First-principles data

gaseous ZnCl2(py), name: dichloro(pyridine)zinc | binary-encounter-Bethe (BEB) theory on G0W0 levels//ωB97X-D3(BJ) (remark: not checked against measurements) | electron energy at the peak of the ionization cross section 78 eV
HfO₂(1̄11) (monoclinic, hydroxylated, 2.3 terminal OH nm⁻² + 2.3 bridging OH nm⁻²), surface O atom (bonded to 2 Hf, and to Nb of the adsorbate; 0.6 Å below the adsorbate-free surface's top heavy atom) beside intact adsorbed NbCl5, coverage 0.76 × 10¹⁴ cm⁻² | r2SCAN+rVV10 (remark: a bond of the surface opens) | shortest bond length O-Hf 2.19 Å | longest bond length O-Hf 2.29 Å | bond length O-Nb (to the adsorbate) 1.86 Å
4H-SiC (P63mc), Al on Si's site next to Cl on C's site, 4H polytype, charge +2, on the Si site with 4 C at 1.88 to 1.89 Å and the C site with 4 Si at 1.89 Å, atom: C with 3 Si at 1.85 to 1.88 Å and 1 Al at 1.91 Å, 1.9 Å from the defect | r2SCAN ΔSCF (remark: such values missed their lab check) | core-level C 1s binding-energy shift (relative to the same site in the perfect crystal) 0.15 eV | core-level C 1s binding-energy shift (relative to the mean over C's sites in the perfect crystal) 0.13 eV | initial-state part of the C 1s shift (relative to the same site in the perfect crystal) 0.14 eV | final-state (screening) part of the C 1s shift (relative to the same site in the perfect crystal) 0.01 eV
reaction N2H4* → 2 NH2* on Rh(211) precovered with 1.7 hfac per nm², 1.78 nm² cell, hfac: hexafluoroacetylacetonate | r2SCAN+rVV10//rev-vdW-DF2 (remark: the same calculation in rev-vdW-DF2 missed its lab check on clean surfaces' barriers; the layer has a lower arrangement that the search missed; the search may have missed a lower arrangement of the layer; the slab's lower magnetic state isn't used) | reverse activation barrier from the separately adsorbed products 2.42 eV
InGaZnO₄ in a low-density amorphous state at 4.75 g/cm³, random O atom, no defects | LAK with a full core hole on r2SCAN geometries (remark: such values missed their lab check; a learned potential made the glass) | centroid of the O K-edge absorption (over 528 to 548 eV, with 1 eV broadening, calibrated to ZnO's measured peak, mean over 64 sites) 538.47 eV | centroid of the O K-edge absorption (over 528 to 548 eV, with 1 eV broadening, calibrated to ZnO's measured peak, lowest of 64 sites) 537.98 eV | centroid of the O K-edge absorption (over 528 to 548 eV, with 1 eV broadening, calibrated to ZnO's measured peak, highest of 64 sites) 539.13 eV | scatter (1σ) of the centroid of the O K-edge absorption (over 64 sites) 0.21 eV | centroid of the O K-edge absorption (over 528 to 548 eV, with 1 eV broadening, calibrated to ZnO's measured peak, mean over the 7 sites where it's bonded to 2 Ga and 1 Zn) 538.55 eV | centroid of the O K-edge absorption (over 528 to 548 eV, with 1 eV broadening, calibrated to ZnO's measured peak, mean over the 9 sites where it's bonded to 2 In and 1 Ga) 538.43 eV
formation of Al(CH₃)₂* and H* from AlH(CH₃)₂* on the Al/Ir-terminated IrAl(110) slab with Al preadsorbed at an areal density of 3.9 nm⁻², slab cell with a surface area of 1.02 nm² | harmonic transition-state theory on RPBE//rev-vdW-DF2 (remark: no saddle was found on the path) | log10 of the backward rate constant in s⁻¹ (300 °C, per site at unit coverages) 8.9 | log10 of the reaction probability per collision from the gas (300 °C) 0.0
cuprite (Cu₂O), Zn dopant on a Cu site (ZnCu), net magnetization 0 μB (q = +1), 1 μB (q = 0) | HSE06 (remark: such energies were too low in their lab check) | vertical emission energy if radiative (electron capture at charge +1) 0.39 eV | vertical photoionization energy (electron release from charge 0) 1.02 eV | vertical emission energy if radiative (hole capture at charge 0) 1.01 eV | vertical photoionization energy (hole release from charge +1) 1.64 eV
a-In–Ga–Zn–O with cation ratio In:Ga:Zn = 2:1:3, O atom (bonded to 2 In and 1 Ga; to 2 In, 1 Ga and 1 Zn without the defect; 2.80 Å from the defect) at interstitial H (charge -1; as a hydroxyl; nearest metals Zn at 2.5 Å, Ga at 2.7 Å, Zn at 2.7 Å, In at 2.9 Å and In at 2.9 Å) | r2SCAN (remark: not checked against measurements; a learned potential made the glass; it may ionize in a larger cell; metals trap two of the electrons, and in HSE06 such forms are almost never as stable as charge +1; includes a lasting rearrangement of the glass; without the cell's charged background, about 0.2 eV higher per unit of positive charge; with the core hole its sign may differ) | initial-state O 1s binding-energy shift (relative to its element's mean in the defect-free film) -0.15 eV | initial-state O 1s binding-energy shift (relative to the same atom without the defect) -0.84 eV
reaction TiCpCl3* → Ti(cyclo[CCHCHCHCH])Cl3* + H* on Al-terminated γ-TiAl(110) precovered with 5.8 C2H5 per nm², slab cell with a surface area of 1.37 nm² | optB88-vdW//rev-vdW-DF2 (remark: the same calculation in rev-vdW-DF2 missed its lab check on clean surfaces' barriers; the surface itself rearranges; may include a further rebuilding of the surface) | activation barrier from the adsorbed reactant 2.81 eV | energy of the transition state relative to the gas-phase reactant 2.02 eV
N replacing O, plus added H, near the interface of an amorphous Al₂O₃ layer on amorphous InGaZnO₄, 2.7 Å into the a-Al₂O₃ from interface 1 | TASK (remark: one site in one model; a metastable level in HSE06; the passivant doesn't stay bonded at the defect; includes a wider rearrangement of the stack; the same calculation in HSE06 missed its lab check) | transition level above valence band of amorphous InGaZnO4 (+3/+2) 1.09 eV
adsorbate-free β-phase Ga₂O₃(010), ordered monolayer of the carboxylic acid C9H18O2 (R-COOH → RCOO* + H*, R = octyl, H* on a surface anion), 4.37 molecules per square nanometre, with 3 in the computational cell | r2SCAN+rVV10 on rev-vdW-DF2 geometries (remark: this kind of calculation missed its lab check; such changes were mostly too negative) | change in work function on coating (the step in the vacuum level, with no band bending) -1.92 eV
gas-phase reaction [RhCl(PF3)2]2 → 2 RhCl(PF3)2 | a collision-limit estimate on ωB97M(2)//PBE0-D3(BJ) (remark: not checked against measurements) | log10 of an upper bound on the high-pressure rate constant in s⁻¹ (200 °C) -8.8 | log10 of an upper bound on the high-pressure rate constant in s⁻¹ (300 °C) -3.6 | log10 of an upper bound on the high-pressure rate constant in s⁻¹ (400 °C) 0.0
gaseous AlCl3(NCMe), name: (acetonitrile)trichloroaluminium | binary-encounter-Bethe (BEB) theory on G0W0 levels//ωB97X-D3(BJ) (remark: not checked against measurements) | electron energy at the peak of the ionization cross section 69 eV
COOH adsorbed on Ru(0001) precovered with 2.9 tmm per nm², 1.02 nm² cell, tmm: trimethylenemethane | rev-vdW-DF2 | shortest bond from adsorbate O to surface Ru 2.16 Å | shortest bond from adsorbate C to surface Ru 2.03 Å | longest O-C bond length within the adsorbate 1.36 Å | O-H bond length within the adsorbate 0.98 Å
reaction 1/3 [CuI]3(g) + 1/4 SiH4(g) → Cu(s) + 1/4 SiI4(g) + 1/2 H2(g) | RPBE//rev-vdW-DF2 (remark: this method missed its lab check, putting depositions too far uphill) | electronic reaction energy -0.22 eV | reaction free energy with each gas at 1 bar (200 °C) -0.21 eV | reaction free energy with each gas at 1 bar (300 °C) -0.21 eV | reaction free energy with each gas at 1 bar (400 °C) -0.21 eV
splitting of chemisorbed SiBr₂Cl into adsorbed SiBrCl and a bromine adatom on Si-terminated Mo₅Si₃(110) | harmonic transition-state theory on optB88-vdW//rev-vdW-DF2 (remark: the same calculation in rev-vdW-DF2 missed its lab check on barriers; the saddle has no imaginary mode on a rigid slab; the saddle is mainly another motion than the bond's breaking) | log10 of the forward rate constant in s⁻¹ (200 °C) 10.6 | log10 of the forward rate constant in s⁻¹ (300 °C) 10.9 | log10 of the forward rate constant in s⁻¹ (400 °C) 11.2 | log10 of the backward rate constant in s⁻¹ (300 °C, per site at unit coverages) 1.8
TaN (P-62m), ε-phase structure, in tension along [0001], other stresses relaxed | RPBE | true tensile stress (at 1% tensile strain) 5.41 GPa | true tensile stress (at 2.5% tensile strain) 13.0 GPa | true tensile stress (at 5% tensile strain) 24.2 GPa | true tensile stress (at 7.5% tensile strain) 33.1 GPa | true tensile stress (at 10% tensile strain) 40.4 GPa | true tensile stress (at 12.5% tensile strain) 46.3 GPa
W (Im3̄m, no. 229), ordered Pt-for-W substitution (1 per 16 W sites), W₁₅Pt (Pm-3m), neutral cell, [100] uniaxial tension with lateral and shear stresses relaxed | RPBE | true tensile stress (at 15% tensile strain) 19.1 GPa | true tensile stress (at 17.5% tensile strain) 16.9 GPa
a-In–Ga–Zn–O with cation ratio In:Ga:Zn = 1:2:1, O atom (bonded to 2 Ga and 1 Zn; 3.17 Å from the defect) at an O vacancy holding two H (charge +2; as one H on metal and a hydroxyl; the missing O was bonded to 1 In, 1 Ga and 1 Zn; nearest metals Zn at 1.9 Å, Ga at 2.1 Å, In at 2.9 Å, Ga at 3.3 Å and Ga at 3.3 Å) | LAK on r2SCAN geometries (remark: such values missed their lab check; a learned potential made the glass) | quadrupole coupling C_Q of ¹⁷O 4.69 MHz
B-Nb₂O₅ (C2/c, no. 15), Na dopant on a Nb site (NaNb) | DD-RSH-CAM (remark: this charge state isn't settled) | distance from the Na atom to its nearest neighbour, O (charge +4) 2.14 Å | displacement of the Na atom from the lattice site (charge +4) 0.11 Å | distance from the Na atom to its nearest neighbour, O (charge +1) 2.18 Å | displacement of the Na atom from the lattice site (charge +1) 0.31 Å | distance from the Na atom to its nearest neighbour, O (charge 0) 2.19 Å | displacement of the Na atom from the lattice site (charge 0) 0.18 Å
HN(CH₃)₂ adsorbed on Al/Cu-terminated θ-CuAl₂ (101) slab | RPBE//rev-vdW-DF2 (remark: the same calculation in rev-vdW-DF2 missed its lab check on binding energies) | harmonic free energy of adsorption at 10 Pa (200 °C) 0.81 eV | harmonic free energy of adsorption at 10 Pa (300 °C) 1.06 eV | harmonic free energy of adsorption at 10 Pa (400 °C) 1.30 eV
one nickel atom incorporated on the aluminum sublattice in the outermost plane of the aluminum-terminated (100) face of NiAl | BEEF-vdW on rescaled rev-vdW-DF2 geometries (remark: the same calculation in rev-vdW-DF2 missed its lab check on pure metals) | segregation energy (from the like site 5.7 Å deep, negative if this site is favored) -0.94 eV
wurtzite AlN (P63mc), Sb on N's site, charge +1, spin 1/2, about C3v symmetry, nucleus: N with 4 Al at 1.87 to 1.92 Å, 3.29 Å from the atom with the most spin, mean of 3 alike | HSE06 | isotropic ¹⁴N hyperfine coupling a 6.26 MHz | axial ¹⁴N hyperfine coupling b (A∥ = a + 2b) 1.98 MHz | quadrupole coupling eQVzz/h of ¹⁴N 0.44 MHz | field-gradient asymmetry η 0.38 | net spin on the atom (in its Voronoi cell) 0.039 electrons | net s spin on the atom (in its PAW sphere) 0.003 electrons
the reaction Ru(Me-amd)(CO)* → Ru(CO)* + Me-amd* on Al/Ru-terminated RuAl(110), Me-amd: N,N'-dimethylacetamidinate | rev-vdW-DF2 | Ru-N distance in the transition state (breaking bond) 2.96 Å | magnitude of the transition state's imaginary frequency (rigid slab) 112 cm-1 | net Bader charge on the adsorbate in the transition state -1.88 e | zero-point correction to the forward barrier -0.01 eV
bare wurtzite ZnO(10-10), ordered monolayer of the phosphonic acid C12H24F3O3P (R-PO(OH)2 → RPO3H* + H*, R = 12,12,12-trifluorododecyl, H* on a surface anion), 2.98 molecules per nm², 1 per cell | BEEF-vdW on rev-vdW-DF2 geometries (remark: not checked against measurements) | reaction energy per molecule (from the uncoated surface and the gas, negative if favourable) -3.78 eV
acid-promoted Si-C bond cleavage of SiF₃-CH₂F by H₃O⁺ in aqueous solution, a cluster model for as-deposited and plasma-treated low-k dielectrics, 3 extra explicit H2O, [etchant] = 1 M, associative pathway | ωB97M-V/SMD//B3LYP-D4 (remark: this method missed its lab check; probably too high, as the hydronium must stay beside the bond) | gas-phase electronic part of the Gibbs energy barrier at 25 °C 174.9 kJ/mol | continuum solvation part of the Gibbs energy barrier at 25 °C -71.8 kJ/mol | zero-point part of the Gibbs energy barrier at 25 °C 5.3 kJ/mol | thermal enthalpy part of the Gibbs energy barrier at 25 °C -7.2 kJ/mol | entropic (-TΔS) part of the Gibbs energy barrier at 25 °C 68.7 kJ/mol
a-In–Ga–Zn–O with cation ratio In:Ga:Zn = 2:3:1, O atom (bonded to 1 In, 3 Ga and 1 Zn at 1.95 to 2.34 Å), defect-free quenched configuration #3 | HSE06 on r2SCAN geometries (remark: such values missed their lab check; a learned potential made the glass) | quadrupole coupling C_Q of ¹⁷O 2.43 MHz
the reaction Hf(CH3O)(MeCp)2(NH2)* → Hf(CH3O)(MeCp)2(NH)* + H* on Hf/N-terminated HfN(100) | rev-vdW-DF2 (remark: this method puts whole depositions too far uphill) | reaction energy (each species adsorbed separately) 0.09 eV
α-In₂Se₃-type monolayer In₂SeTe₂ (Se-In-Te-In-Te, bottom to top), coherent P reversal, clamped lattice, initial state: fourfold metal bottom, sixfold top, s = path length in all-atom coordinates, polar form = fourfold metal below | r2SCAN+rVV10 (remark: not checked against measurements; rough, as the gap is nearly or fully closed) | electrostatic potential step at s = 2.87 Å (vacuum above minus below) 0.43 V | electrostatic potential step at s = 3.31 Å (vacuum above minus below) 0.83 V | electrostatic potential step at s = 3.75 Å (vacuum above minus below) 1.06 V | electrostatic potential step at s = 4.04 Å (vacuum above minus below) 1.17 V | electrostatic potential step at s = 4.45 Å (vacuum above minus below) 1.28 V | electrostatic potential step at s = 4.86 Å (vacuum above minus below) 1.34 V
TiSi₂ (Fddd, no. 70), Be interstitial (Beᵢ) | RPBE on r2SCAN geometries (remark: not checked against measurements) | solution energy (against bulk Be) 0.91 eV
Ir(111), with a quarter layer of O in fcc hollows (2×2), after adsorbing 11.8 F per nm², removal of one surface atom as IrF6(g), 1.02 nm² cell | RPBE//r2SCAN+rVV10 (remark: not checked against measurements; a rebuilt layer, which a real surface needn't reach; an upper bound; r2SCAN+rVV10's magnetism here may be an artefact) | removal energy (at the easiest site found, with any ligands taken from the surface) 0.41 eV
F-Si(100)(2×1) with one Si-F bond on each dimer atom, one impact of a neutral 25 eV Kr atom, incident along the surface normal, aim point 0.1 Å from the topmost Si, trajectory 0.59 Å from F (1.5 Å above the top) and 0.10 Å from a top Si, T = 0 K | r2SCAN+rVV10 on r2SCAN geometries (remark: not checked against measurements; one trajectory, not a mean) | lasting energy change (of the relaxed slab and whatever left it, at rest, over the untouched slab and the free projectile) 6.52 eV